Calculated properties

r2SCAN+rVV10 predicts that CsCu2ICl2 (P21/m) has an electron mass (at 13° from [10−1]) of 0.38 m_e, an electron mass (along b) of 0.44 m_e and an electron mass (at 5° from [101]) of 0.48 m_e.
DFT (r2SCAN) predicts that TiPmSbO6 (P-31c) has an electron mass (in the ab plane) of 1.1 m_e.
r2SCAN+rVV10 gives ScY2Rb3S6 (C2/m) an electron mass (along b) of 0.57 m_e, an electron mass (at 5° from a) of 0.59 m_e and an electron mass (at 5° from the normal to the ab plane) of 0.81 m_e.
r2SCAN+rVV10 gives SnCdCs2Te4 (I-42m) an electron mass (in the ab plane) of 0.40 m_e and an electron mass (along c) of 0.48 m_e.